{"formula": "bare Ru(0001)", "case": "reaction HfCp2Cl2 → Hf(C5H5)2Cl* + Cl* (HfCp2Cl2 = dichlorobis(cyclopentadienyl)hafnium) at a full inhibitor layer of acetic acid (bound by AcOH → C2H3O2* + ½ H2; 7.6 per nm²), less one molecule per cell,, 1.57 nm² cell, gas at 10 Pa", "xc": "transition-state theory on optB88-vdW//r2SCAN+rVV10", "remark": "not checked against measurements; a product has no bond to the surface, and might desorb; an unconfirmed saddle; the product can fall back, so it assumes a further step that takes 1 s; with estimated vibrations", "log10 of net reaction events per site per second at 150 °C, disregarding competing reactions": -16.3, "log10 of net reaction events per site per second at 250 °C, disregarding competing reactions": -13.7, "log10 of net reaction events per site per second at 350 °C, disregarding competing reactions": -13.3}
{"formula": "OH-terminated α-cristobalite SiO2(101), 4.9 single SiOH/nm²", "case": "reaction O-Zr(NMe2)3* → O-ZrH(NMe2)2* + MeN=CH2 (β-hydride elimination; following O-H* + Zr(NMe2)4 → O-Zr(NMe2)3* + HNMe2; the grafted Zr is bonded to one O and one OH of the surface), 1.63 nm² simulation cell", "xc": "transition-state theory on ωB97M-V//r2SCAN+rVV10", "remark": "not checked against measurements; the products lie above the transition state", "log10[k(100 °C)/s⁻¹]": -8.9, "log10[k(200 °C)/s⁻¹]": -4.4, "log10[k(300 °C)/s⁻¹]": -1.5, "log10[k(400 °C)/s⁻¹]": 0.6}
{"formula": "low-density a-InGaZnO4 model with ρ = 4.75 g·cm⁻³", "case": "random O atom, free of defects", "xc": "r2SCAN with a full core hole", "remark": "such values missed their lab check; a learned potential made the glass", "photon energy at which the O K-edge absorption cross-section rises to 0.25 Mb (mean of 32 sites, 1 eV broadening, calibrated on the experimental ZnO peak) [eV]": 531.84, "O K-edge XANES onset energy (minimum across 32 sites, 0.25 Mb cross-section criterion, 1 eV broadening, energy scale aligned with the measured ZnO peak) [eV]": 531.14, "O K-edge onset (σ = 0.25 Mb, 1 eV broadening, calibrated to expt. ZnO peak, max. of 32 sites) [eV]": 532.73, "SD (1σ) of the O K-edge XANES onset energy over 32 sites [eV]": 0.46, "O K-edge XANES onset at 0.25 Mb (mean of the 4 sites with 2 Ga and 1 Zn nearest neighbours, broadened by 1 eV, energy scale aligned to the measured ZnO peak) [eV]": 532.45, "O K-edge XANES onset at 0.25 Mb (mean of the 5 sites with 2 In and 1 Ga nearest neighbours, broadened by 1 eV, energy scale aligned to the measured ZnO peak) [eV]": 531.61}
{"formula": "F-terminated β-Ga2O3(010) (11.6 F/nm²)", "case": "reaction Ga(Me2amd)2* + F* + H(Me2amd)(g) → Ga(Me2amd)3* + HF(g) (Me2amd = N,N'-dimethylacetamidinate) at a top Ga atom (originally bonded to 3 F and 2 O), in-plane supercell area: 1.37 nm2", "xc": "HSE06-D3(BJ)//r2SCAN+rVV10", "remark": "not checked against measurements; a state is an ion pair, not a neutral adsorbed molecule; a state may be metastable; the surface is metastable, as it has a lower form", "ΔE of ligand uptake [eV]": 0.30}
{"formula": "amorphous In-Ga-Zn-O (In:Ga:Zn = 3:2:1)", "case": "Ga atom (bonded to 4 O; 2.61 Å from the defect) at an O vacancy (charge 0; the missing O was bonded to 2 In and 1 Ga; nearest metals In at 1.8 Å, In at 2.3 Å, Ga at 2.6 Å, Ga at 3.0 Å and Ga at 3.3 Å)", "xc": "LAK on r2SCAN geometries", "remark": "such values missed their lab check; a learned potential made the glass; it may ionize in a larger cell", "C_Q(⁷¹Ga) [MHz]": 23.9}
{"formula": "hydroxylated monoclinic-phase HfO2 (-111), OH site density 2.3 per nm² terminal plus 2.3 per nm² bridging", "case": "reaction O-MoCl4* + H2O → O-MoCl3(OH)* + HCl (co-reactant's ligand exchange; following O-H* + MoCl5 → O-MoCl4* + HCl; the grafted Mo is bonded to two O of the surface), 1.31 nm² simulation cell", "xc": "HSE06-D3(BJ)//r2SCAN+rVV10", "remark": "r2SCAN+rVV10 missed its lab check on barriers; a higher saddle may lie on the way; the barrier may be largely the molecule's release from another site", "surface reaction barrier from the adsorbed reactant, E_act [eV]": 2.11, "ΔE‡ measured from the infinitely separated reactants [eV]": 0.72, "barrier for the back reaction of the adsorbed products [eV]": 0.55}
{"formula": "free pair of neutral potassium and technetium atoms", "case": "classical trajectories on the repulsive branch of the lowest potential curve found, at the stated c.m. energy", "xc": "scalar-relativistic ωB97M-V", "remark": "not checked against measurements", "momentum transfer cross-section σ_mt at a collision energy of 100 eV [Å²]": 3.97, "momentum transfer cross-section σ_mt at a collision energy of 300 eV [Å²]": 2.42, "momentum transfer cross-section σ_mt at a collision energy of 1000 eV [Å²]": 1.29, "momentum transfer cross-section σ_mt at a collision energy of 3000 eV [Å²]": 0.630}
{"formula": "Si on C's site near the interface of SiO2 on 4H-SiC(11-20)", "case": "2.0 Å into the 4H-SiC from interface 2, at a site bonded to 4 Si", "xc": "HSE06", "remark": "one site in one model; this method missed its lab check", "effective electron correlation energy, U_eff, of the defect in charge state 0 [eV]": 2.71}
{"formula": "silicon carbide", "sg": "F-43m, cubic", "case": "Zr substituting for Si at the (111) coherent twin boundary, ortho-twin, in the 0 charge state", "xc": "PBEsol on r2SCAN geometries", "remark": "not checked against measurements", "ΔE_seg (site adjacent to the fault plane, nearest position, negative = segregation favored) [eV]": 0.050, "minimum segregation energy among sites near the fault, negative if attractive [eV]": -0.157}
{"formula": "surface reaction c-C6(ads) → chain-C6(ads) on Al3Ta(110) with Al termination", "case": "chain-C6: a chain of bare carbon atoms, ring-C6: a ring of bare carbon atoms", "xc": "harmonic transition-state theory on optB88-vdW//rev-vdW-DF2", "remark": "the same calculation in rev-vdW-DF2 missed its lab check on barriers; the surface itself rearranges", "lg(k_fwd/s⁻¹) at 200 °C": 4.7, "lg(k_fwd/s⁻¹) at 300 °C": 6.3, "lg(k_fwd/s⁻¹) at 400 °C": 7.5, "log10 of the reverse rate coefficient in s⁻¹ at 300 °C": -1.6}
{"formula": "amorphous Si3N4 with 4.3 NH2 and 4.3 NH per nm²", "case": "N atom (bonded to H and 2 C, and to Si of the surface; donating an H bond to N) of intact adsorbed HNMe2, coverage 0.86 per nm²", "xc": "r2SCAN on r2SCAN+rVV10 geometries", "remark": "one small patch, and a learned potential made the glass; the surface is metastable, as it has a lower form", "Bader charge on N in the ground state [e]": -1.26, "final-state Bader charge of N, including the core-hole charge [e]": -1.28, "core-hole-induced increase in the adsorbate's Bader electron count (overestimates CT)": 0.19}
{"formula": "amorphous In-Ga-Zn-O (In:Ga:Zn = 1:1:4)", "case": "metal atom (of those within 4 Å) whose 1s level changes most at interstitial H (charge +1)", "xc": "r2SCAN ΔSCF", "remark": "not checked against measurements; a learned potential made the glass; without the cell's charged background, about 0.2 eV higher per unit of positive charge; some sites include a lasting rearrangement of the glass", "Zn 2p XPS binding-energy shift from the element's average in the defect-free film (mean over 8 Zn-occupied sites) [eV]": 0.09, "lowest Zn 2p binding energy shift among 8 Zn sites with respect to the Zn average in the defect-free film [eV]": -0.53, "shift in Zn 2p core-electron binding energy (ΔCEBE) from the Zn average of the film without defects, maximum of 8 zinc sites [eV]": 0.84}
{"formula": "gas-phase allyl/hydride exchange Ni(C3H5)Cp + AlH(CH3)2 → Ni(H)Cp + Al(CH2CHCH2)(CH3)2", "xc": "ωB97M-V//ωB97X-D3(BJ)", "remark": "not checked against measurements", "heat of reaction ΔH at 298 K [kJ mol⁻¹]": 75.6, "ΔG_rxn (100 °C, 1 bar) [kJ mol⁻¹]": 62.6, "ΔG_rxn (200 °C, 1 bar) [kJ mol⁻¹]": 58.7, "ΔG_rxn (300 °C, 1 bar) [kJ mol⁻¹]": 54.7, "ΔG_rxn (400 °C, 1 bar) [kJ mol⁻¹]": 50.6}
{"formula": "transition structure for the gas-phase conversion of HCl and Si(CH3)(OSiH3)3 into CH4 and SiCl(OSiH3)3", "case": "singlet path; second reactant: a molecular model of a methyl; surface modeled: a low-k organosilicate", "xc": "ωB97X-D3(BJ)", "magnitude of the imaginary vibrational frequency [cm-1]": 217, "r(H–Si) for the extra bond linking the two reactants [Å]": 1.83, "order of the additional hydrogen-silicon bond between the two reacting species from Mayer analysis": 0.19, "Hirshfeld fragment charge (first reactant) [e]": -0.23}
{"formula": "Mo(C2H4)Cl3 on Mo(110)", "xc": "rev-vdW-DF2", "minimum Mo(ads)-Mo(surf) bond distance [Å]": 2.51, "closest C(ads)–Mo(surf) contact [Å]": 2.29, "closest H(ads)–Mo(surf) contact [Å]": 2.10, "closest Cl(ads)–Mo(surf) contact [Å]": 2.53, "internal Mo-C bond length of the adsorbate [Å]": 2.29, "internal Mo-H bond length of the adsorbate [Å]": 2.16}
{"formula": "CF3C(O)2CHC(CF3)O* fragmentation step giving CHC(CF3)O* + CF3C(O)O* on an Ir(211) slab", "xc": "rev-vdW-DF2", "remark": "this method missed its lab check", "reaction barrier measured from the adsorbed reactant [eV]": 0.42}
{"formula": "Cu", "sg": "Fm-3m", "xc": "r2SCAN + Boltzmann transport with electron-phonon scattering", "intrinsic (phonon-limited) resistivity ρ at 295 K [uOhm cm]": 1.66, "electron mean free path λ at 295 K, from the ρλ product and the phonon-limited resistivity [nm]": 39.5}
{"formula": "initially bare (110)-oriented rutile TiO2 after replacement of 5.2 × 10¹⁴ O atoms/cm² with 2 Cl per atom removed", "case": "reaction O(surface) + Cl2(g) → 2 Cl(surface) + 1/2 O2(g), in-plane supercell area: 1.15 nm2", "xc": "HSE06//r2SCAN+rVV10", "remark": "not checked against measurements; a rebuilt layer, which a real surface needn't reach; sensitive to the slab's thickness", "cumulative average reaction energy up to this coverage, starting from zero [eV]": 0.30}
{"formula": "Cl-covered Si(110)", "case": "reaction SiCl2(g) + Cl* → SiCl3* (insertion in a surface bond) at a surface Si atom, 1.25 nm² cell", "xc": "transition-state theory on ωB97M-V//r2SCAN+rVV10 with a CCSD(T) cluster correction", "remark": "not checked against measurements; includes the strain of a crowded layer", "base-10 logarithm of the per-site rate (s⁻¹, per free site) of barrier crossing from the gas at 1 Torr and 400 °C": -7.7, "base-10 logarithm of the per-site rate (s⁻¹, per free site) of barrier crossing from the gas at 1 Torr and 600 °C": -5.7, "base-10 logarithm of the per-site rate (s⁻¹, per free site) of barrier crossing from the gas at 1 Torr and 800 °C": -4.3, "base-10 logarithm of the per-site rate (s⁻¹, per free site) of barrier crossing from the gas at 1 Torr and 1000 °C": -3.4, "log10[k(400 °C)/s⁻¹], starting from the adsorbed state": 0.6, "log10[k(600 °C)/s⁻¹], starting from the adsorbed state": 3.0}
{"formula": "gaseous TaEtCl3⁻", "case": "triplet, anion of: trichloro(ethyl)tantalum", "xc": "ωB97M-V//ωB97X-D3(BJ)", "remark": "the singlet is spin-contaminated, so the true gap may differ much; a ground state's spin is unsure", "E(singlet) − E(triplet) [eV]": 0.12}
{"formula": "the reaction Ni(EtCp)* → Ni(cyclo[C(CHCH3)CHCHCHCH])* + H* on Ni/Si-terminated NiSi(111)", "xc": "RPBE//rev-vdW-DF2", "remark": "the barrier may be too low, as DFT didn't follow the whole path", "reaction barrier measured from the adsorbed reactant [eV]": 0.73}
{"formula": "aqueous reaction between the F⁻ anion and SiF3-CH(SiH3)2 (a cluster analogue of SiC or SiCO) that breaks the Si–C linkage", "case": "3 additional explicit water molecules, 1 M etchant, associative mechanism", "xc": "DLPNO-CCSD(T)/CBS//B3LYP-D4 plus ωB97M-V/SMD solvation", "remark": "this method missed its lab check", "G(reactant complex) − G(separated reactants) at 25 °C [kJ mol⁻¹]": 38.9, "Gibbs energy of the first transition state relative to the separated reactants (Si-F forms and Si-O forms, 25 °C) [kJ/mol]": 90.3, "Gibbs free energy of the intermediate (adduct) relative to the separated reactants at 25 °C [kJ mol⁻¹]": 9.8, "G(TS2) − ΣG(isolated reactants) for Si–C bond breaking with H transfer at 25 °C [kJ mol⁻¹]": 111.4, "Gibbs free energy of the product complex relative to the separated reactants at 25 °C [kJ mol⁻¹]": -94.9}
{"formula": "amorphous Al2O3 with 7.2 OH per nm²", "case": "reaction OH* + FC6H4NH2 → C6H5FN* + H2O, 1.11 nm² cell, gas at 10 Pa", "xc": "transition-state theory on ωB97M-V//r2SCAN+rVV10", "remark": "r2SCAN+rVV10 missed its lab check on sticking probabilities; one patch of a glass that a learned potential made; the slab has a lower form", "Arrhenius activation energy for reaction from the adsorbed state (250 °C) [eV]": 1.57, "log10 of the first-order rate constant for reaction of the adsorbed species, in s⁻¹, at 250 °C": -2.7, "log10 of the back-reaction rate constant in s⁻¹ at 250 °C": 7.6, "base-10 logarithm of the reactive sticking coefficient, 250 °C": -7.6}
{"formula": "cyclo[C(CH2CH3)(SiI3)CHCHCHCH] on Ru/Si-terminated CsCl-type RuSi(110)", "xc": "rev-vdW-DF2", "closest I(ads)–Ru(surf) contact [Å]": 2.81, "longest C-C bond length in the adsorbate [Å]": 1.54, "internal C-Si bond length of the adsorbate [Å]": 1.94, "d_max(Si-I) within the adsorbate [Å]": 2.55}
{"formula": "W (110), bare", "case": "AlCl3 adsorbed on a full inhibitor layer of butanethiol (bound by BuSH → C4H9* + S* + ½ H2; 2.7 per nm²), less one molecule per cell,, 1.48 nm² surface unit cell, gas-phase pressure of 10 Pa", "xc": "transition-state theory on r2SCAN+rVV10", "remark": "not checked against measurements; with estimated vibrations", "log10 θ_mol,eq (fractional, non-reactive) at 250 °C": 0.0}
{"formula": "amorphous Ga-Zn mixed oxide with a molar Ga-to-Zn ratio of 2:1", "case": "Ga atom (neighbours O at 1.86, 1.97, 1.99 and 1.99 Å; H at 1.62 Å; nearest metal Ga at 2.69 Å; 1.62 Å from the defect) at an O vacancy holding one H (charge -1; as H on metal; the missing O was bonded to 3 Ga; nearest metals Ga at 1.8 Å, Ga at 2.4 Å, Ga at 2.5 Å, Ga at 2.6 Å and Zn at 3.0 Å)", "xc": "HSE06 ΔSCF on r2SCAN geometries", "remark": "not checked against measurements; a learned potential made the glass; metals trap two of the electrons, and in HSE06 such forms are almost never as stable as charge +1; without the cell's charged background, about 0.2 eV higher per unit of positive charge", "Ga 2p chemical shift in binding energy, referenced to the average of all Ga sites in the defect-free film [eV]": -0.89}
{"formula": "fourth transition state in the aqueous cleavage of the Si-O bond of Si(OH)2F-OSiH3 (a cluster model of SiO2) by water (helped by H2SO4)", "case": "3 further explicit waters, etchant at 1 mol/L, its parts already together, associative path; at this point: Si-O breaks", "xc": "B3LYP-D4/C-PCM", "interatomic distance r(Si-O) for the bond to the departing group [Å]": 2.289, "magnitude of the imaginary vibrational frequency [cm-1]": 143}
{"formula": "solid Ba(C5Me5)2(thf)2", "case": "C2/c phase, molecular solid, 4 formula units in each primitive cell", "xc": "PBE0-D4//rev-vdW-DF2", "remark": "the same calculation in rev-vdW-DF2 missed its lab check on differences between like compounds", "energy of sublimation in the static-lattice approximation [kJ mol⁻¹]": 159.6, "ΔH_sub(298 K) estimated as ΔE_static − 2RT [kJ mol⁻¹]": 154.6, "static sublimation energy (D4 dispersion term only) [kJ mol⁻¹]": 158.0}
{"formula": "monoclinic zirconia", "case": "point defect F_O, charge 0, spin 1/2, on the O site with 3 Zr at a mean 2.09 Å, about C1 symmetry, nucleus: Zr with 7 O at 2.03 to 2.29 Å, 3.95 Å from the atom with the most spin", "xc": "HSE06", "remark": "hardly checked against measurements for such a metal; much of the isotropic part may be the PAW potential's error; the isotropic part is numerically unsure by about 3 MHz; the orbital term is left out, and may be large; the isotropic part lacks core polarization", "smallest-magnitude principal value of the ⁹¹Zr hyperfine tensor [MHz]": 4.78, "zirconium-91 principal hyperfine coupling (intermediate in magnitude) [MHz]": 5.60, "⁹¹Zr hyperfine interaction tensor eigenvalue of greatest magnitude [MHz]": 7.66}
{"formula": "NaPd3H2", "sg": "Cmmm, orthorhombic", "case": "r2SCAN-relaxed structure, c < a < b", "xc": "HSE06 + Boltzmann transport with a constant relaxation time", "remark": "the same calculation in r2SCAN missed its lab check on Hall coefficients for a constant mean free path; the mean Hall coefficient's sign depends on the scattering that is assumed; so anisotropic that a polycrystal's value can lie far from the mean", "ordinary Hall coefficient for B ∥ a and ω_cτ ≪ 1 at 295 K (R_H < 0 for electrons) [×10⁻¹⁰ m³/C]": -1.65, "low-field Hall coefficient R_0 for H ∥ b at T = 295 K [×10⁻¹⁰ m³/C]": -1.39, "low-field ordinary R_H (295 K, H ∥ c) [×10⁻¹⁰ m³/C]": -0.617, "ordinary Hall coefficient R_0 in the weak-field limit at 295 K, averaged over directions (negative for electron-like carriers) [×10⁻¹⁰ m³/C]": -1.22}
{"formula": "gaseous Cu(PF3)", "case": "name: (trifluorophosphine)copper", "xc": "ωB97X-D3(BJ)", "Hirshfeld charge on Cu [e]": -0.07, "Hirshfeld partial charge on PF₃ [e]": 0.07, "spin population (Hirshfeld) of the copper atom": 0.89, "Hirshfeld spin population on the trifluorophosphine ligand": 0.11}
{"formula": "free pair of neutral beryllium and cobalt atoms", "case": "head-on impact, CM-frame energies, lowest electronic state obtained", "xc": "scalar-relativistic MP2", "remark": "not checked against measurements; less sure, as one determinant describes the pair poorly; far from CCSD(T), as second order isn't enough", "minimum approach distance at an energy of 1 eV [Å]": 1.430}